Crystal  Space group  System  Method  Remark  Result
monoclinic HfO2  -  Sr_{Hf}-W_{Hf} complex, most favourable atomic arrangement for each defect charge  DD-r2SCAN  not checked against measurements  lowest principal elastic dipole moment at charge 0 (positive sign: defect expands the lattice) 4.6 eV; P2 (q = 0), elastic dipole tensor eigenvalue with P1 ≤ P2 ≤ P3 (positive for expansion) 12.1 eV; largest principal value of the elastic dipole tensor in charge state 0 (positive for lattice expansion) 15.1 eV
ordered Hf0.5Zr0.5O2  #7  C_{O}-Y_{Hf} complex, atomically ordered alloy, global-minimum geometry for each charge state q  DD-r2SCAN  the pair may not be bound; the supercell may bias an open shell's anisotropy; not checked against measurements  min eig(Pij), elastic dipole tensor, q = -2, EF − E_VBM = 0 (positive for expansion) 14.1 eV; intermediate principal double-force moment of the defect (elastic dipole, positive = expansive), charge -2, Fermi level at the top of the valence band 21.1 eV; elastic dipole tensor, max. principal value (q = -2, EF at VBM, > 0 for expansion) 24.8 eV